Computed values

compound; space group; theory; result
manganese palladium oxide (MnPdO4); P21/c; r2SCAN+U; "shortest Mn–O bond length 1.87 Å; shortest Pd–O bond length 1.96 Å"
CaH4P2O8; P-1; r2SCAN shifted to the HSE06 gap; "589 nm refractive index along an indicatrix axis inclined at 35° to b 1.54; index of refraction at 589 nm along a principal axis tilted 40° from a 1.56; index of refraction at 589 nm along a principal axis tilted 54° from a 1.58"
lead cerium silver bromide (PbCeAg2Br8); P-1; r2SCAN+rVV10; E_form -1.10 eV atom⁻¹
Cs6Mn3Cl14; P3; r2SCAN+U+rVV10; "mean Bader charge on cesium atoms 0.88 e; mean Bader charge on manganese atoms 1.49 e; mean Bader charge on chlorine atoms -0.69 e"